First-principles data

| crystal | theory | d(C–O) at the transition state for the bond being cleaved [Å] | abs(ν_imag) at the TS, rigid slab [1/cm] | net adsorbate charge at the transition state from Bader analysis [e] | ZPE correction to the forward barrier [eV] |
|---|---|---|---|---|---|
| CH3C(O)CHCCH(a) → CH3CCHCCH(a) + O(a) on the Mo(321) facet | rev-vdW-DF2 | 1.70 | 417 | -2.35 | -0.12 |
| CHCHO(a) → C2H2(a) + O(a) on the Co(0001) facet | rev-vdW-DF2 | 1.76 | 435 | -1.25 | -0.08 |